DFT results

SrY2Ag2Au in No. 107 was studied in MACE-MPA-0 (machine-learned potential), where its bulk modulus equals 49 GPa.

Ba4Ga3Si5 in P3m1 was studied in DFT-HSE06, where its E_form equals -0.5 eV/atom.